Calculated properties

With r2SCAN on r2SCAN+rVV10 geometries, we obtain for an O atom (in CH5O3Si; bonded to H and O; accepting an H bond from O, donating an H bond to O) of the adsorbed product of the step O-SiH2Me* + O3 → O-SiHMe(OOOH)* (earlier: SiH3Me binds at O-H and loses H as H2) on α-cristobalite SiO$_2$ (101) with silanol number α$_{OH}$ = 4.9 nm⁻² (single silanols) (adsorbate coverage of 0.61 per nm²) (remark: the product may have lower forms; less sure, as electrons probably drifted into a level that the hole pulls down) a Bader charge on core-ionised O, counting the hole's positive charge of -0.39 e and a Bader electron gain ΔN of the adsorbate in response to core ionization (overestimates the transferred charge) of 0.11.

With HSE06 on r2SCAN geometries, we obtain for an In atom (bonded to 6 O; 3.46 Å from the defect) at an O vacancy holding one H (charge +1; as H on metal; the missing O was bonded to 3 In and 1 Zn; nearest metals Zn at 2.0 Å, In at 2.1 Å, In at 2.2 Å, In at 2.8 Å and In at 3.5 Å) in amorphous indium-zinc oxide (2:1 In:Zn) (remark: such values missed their lab check, which had only other elements; a learned potential made the glass) a C_Q(¹¹⁵In) of 94 MHz.

Calculations on an O vacancy holding one H (charge 0; as H on metal; the missing O was bonded to 1 In and 3 Zn; nearest metals Zn at 1.6 Å, In at 2.1 Å, Zn at 2.1 Å, Zn at 2.1 Å and Zn at 3.1 Å) in amorphous In-Zn oxide (In:Zn = 1:3) with LAK on r2SCAN geometries (remark: not checked against measurements; a learned potential made the glass; it may ionize in a larger cell; this form is never the stable one in HSE06) yield an overall ESR hyperfine broadening from In, Ga and H nuclei (standard deviation σ) of 76.9 mT, a standard deviation of the complete electron paramagnetic resonance line shape from hyperfine coupling to all indium, gallium and hydrogen nuclei but the single largest contributor of 3.3 mT and a spin delocalization (participation ratio, fraction of the ~150-atom cell) of 0.088.

With binary-encounter-Bethe (BEB) theory on G0W0 levels//ωB97X-D3(BJ), we obtain for gaseous RuCl(CO)4 (name: tetracarbonylchlororuthenium) (remark: not checked against measurements) a Maxwellian-averaged ionization rate coefficient at an electron temperature of 2 eV of 6.2e-16 m³/s, a Maxwellian-averaged ionization rate coefficient at an electron temperature of 3 eV of 4.4e-15 m³/s, a Maxwellian-averaged ionization rate coefficient at an electron temperature of 5 eV of 2.7e-14 m³/s and a Maxwellian-averaged ionization rate coefficient at an electron temperature of 10 eV of 1.4e-13 m³/s.

Calculations on the recoil ejection of HfF from the surface of initially bare amorphous HfO$_2$, with O replaced by 2 F at 2.5 per nm² (HfF given 17.18 eV along the outward surface normal as one unit, bound by 2 Hf-O and 2 Hf-F bonds, Hf 1.83 Å beneath the top atom, 1.19 nm² cell, T = 0 K, one MD run, leaving fragment counted as the kicked atoms and any ligands that stayed on them, without those that detached) with r2SCAN molecular dynamics (remark: a learned potential made the glass) yield a kinetic energy of the departing fragment along the surface normal at t = 14.13 fs of 15.01 eV, a kinetic energy of the departing fragment along the surface normal at t = 28.4 fs of 10.82 eV, a kinetic energy of the departing fragment along the surface normal at t = 44.56 fs of 6.49 eV, a kinetic energy of the departing fragment along the surface normal at t = 66.74 fs of 4.07 eV, a kinetic energy of the departing fragment along the surface normal at t = 92.2 fs of 3.42 eV and a kinetic energy of the departing fragment along the surface normal at t = 120.94 fs of 3.91 eV.

With r2SCAN+rVV10//rev-vdW-DF2, we obtain for dissociation of adsorbed AlCl3 into AlCl2* and Cl* on the Al/Ir-terminated (110) surface of IrAl at a Cl precoverage of 7.8 nm⁻² (1.02 nm² cell) (remark: the same calculation in rev-vdW-DF2 missed its lab check on clean surfaces' barriers; the layer rearranges into a higher form than its reference, and a lower one may exist; only an estimate, as no saddle converged) an apparent activation barrier, referenced to the gas-phase reactant of 0.95 eV.

With r2SCAN, we obtain for an O atom (bonded to 1 In and 2 Ga at 1.86 to 2.27 Å) in amorphous In-Ga-Zn-O (In:Ga:Zn = 3:2:1) (undefected host, quenched structure no. 8) (remark: such values missed their lab check; a learned potential made the glass) a ¹⁷O quadrupole coupling constant (C_Q) of 5.34 MHz and an asymmetry η$_Q$ of the quadrupole coupling tensor of 0.57.

With r2SCAN on HSE06 geometries, we obtain for the Cl$_{O}$-Mg$_{Ga}$ complex in beta-Ga$_2$O$_3$ in C2/m, monoclinic (charge +1, spin 1/2, on the O site with 3 Ga at a mean 1.91 Å and the Ga site with 6 O at a mean 2.00 Å, about C1 symmetry, nucleus: Ga with 6 O at 1.93 to 2.09 Å, 2.09 Å from the atom with the most spin) (remark: the isotropic part lacks core polarization; in a test radical the isotropic part was over 25% off the all-electron value) an A$_{iso}$(⁶⁹Ga) of -42.7 MHz and a ⁶⁹Ga anisotropic hyperfine parameter b (A∥ = a + 2b) of -0.65 MHz.

Calculations on an O atom (neighbours Ga at 1.86 Å (which has 4 O), Ga at 2.09 Å (6 O), In at 2.22 Å (5 O), In at 2.33 Å (5 O); 3.44 Å from the defect) at an O vacancy holding one H (charge -1; as H on metal; the missing O was bonded to 2 In and 2 Ga; nearest metals Ga at 1.8 Å, In at 2.4 Å, Ga at 2.5 Å, In at 3.1 Å and In at 3.3 Å) in amorphous In-Ga-Zn-O (In:Ga:Zn = 2:3:1) with LAK on r2SCAN geometries (remark: such values missed their lab check; a learned potential made the glass; it may ionize in a larger cell; metals trap two of the electrons, and in HSE06 such forms are almost never as stable as charge +1) yield a ¹⁷O quadrupole coupling constant (C_Q) of -2.74 MHz and an asymmetry η$_Q$ of the quadrupole coupling tensor of 0.79.

Calculations on the polar Pca2₁ phase of Hf$_{0.5}$Zr$_{0.5}$O$_2$ with 3.12 cat.% Ba and compensating vacancies on 1.56% of O sites ((001) film, -3% biaxial strain, Zr$_{16}$Hf$_{15}$BaO$_{63}$ SQS cell, homogeneous polarization switching via the tetragonal phase) with HSE06 on r2SCAN+rVV10 geometries (remark: not checked against measurements; the reversed state isn't stable) yield an energy barrier to attain the tetragonal phase of 56.3 meV per formula unit.

With harmonic transition-state theory on rev-vdW-DF2, we obtain for the reaction Ir(EtCp)(cod)* + O* → Ir(EtCp)* + cyclo[CH(O)CH2CH2CHCHCH2CH2CH]* on Ir(211) (cod: 1,5-cyclooctadiene) (remark: this method missed its lab check on barriers; an adsorbate's ring lies on the surface, and has nearly left its metal; the barrier may be far too high, as the path may not begin at the reactant's lowest pose; only an estimate, as no saddle converged) a log10(k$_f$/s⁻¹) at 200 °C, per site at unit coverages of -14.8, a log10(k$_f$/s⁻¹) at 300 °C, per site at unit coverages of -9.6, a log10(k$_f$/s⁻¹) at 400 °C, per site at unit coverages of -5.9 and a 300 °C reverse rate constant per site at unit coverages, log10(k/s⁻¹) of -15.3.

Calculations on a Ga atom (bonded to 4 O; 3.88 Å from the defect) at an O vacancy holding two H (charge 0; as two H on metals; the missing O was bonded to 1 In and 2 Ga; nearest metals Ga at 2.0 Å, Ga at 2.2 Å, In at 2.3 Å, Ga at 2.8 Å and Ga at 3.5 Å) in amorphous In-Ga oxide (In:Ga = 1:2) with LAK on r2SCAN geometries (remark: such values missed their lab check; a learned potential made the glass) yield a ⁷¹Ga QCC (C_Q) of 11.2 MHz.

With r2SCAN+rVV10 on rev-vdW-DF2 geometries, we obtain for an ordered monolayer of the phosphonic acid C6H7O3P (R-PO(OH)2 → RPO3H* + H*, R = phenyl, H* on a surface anion) on clean rutile SnO$_2$(110) (2.33 molecules/nm², 1 per cell) (remark: not checked against measurements; sensitive to the slab's thickness; protons moved, so the layer isn't quite the equation's product) an average reaction energy per adsorbate (uncoated surface and gas as reference, negative = favourable) of -4.49 eV.

Calculations on N2H4(ads) → NH2NH(ads) + H(ads) on Ru(0001) at a Cl precoverage of 5.9 nm⁻² (1.02 nm² cell) with harmonic transition-state theory on RPBE//rev-vdW-DF2 (remark: any barrier to entering the layer is left out) yield a log10(reaction probability per collision from the gas) at 300 °C, site blocking by the layer ignored of -6.6.

With r2SCAN+rVV10, we obtain for a C atom (in C2H6In; bonded to 3 H and In; C-In 2.15 Å) of the adsorbed product of the step O-H* + InMe3 → O-InMe2* + CH4 on am-Al$_2$O$_3$ with a surface OH concentration of 7.2 per nm² (adsorbate coverage of 0.90 per nm²) (remark: one small patch, and a learned potential made the glass; the surface is metastable, as it has a lower form; the product may have lower forms) a C–H bond length of 1.09 Å and a height z (z = 0 at the top heavy atom of the adsorbate-free surface) of 0.8 Å.

With rev-vdW-DF2//r2SCAN+rVV10, we obtain for the reaction MoF6 → MoF5* + F* (dissociative adsorption) on bare Co(0001) facet (0.84 nm² surface cell) (remark: r2SCAN+rVV10 missed its lab check on barriers; a higher saddle may lie on the way; the saddle covers only a later part of the step) a forward activation energy, maximum minimum-to-transition-state rise of 0.21 eV.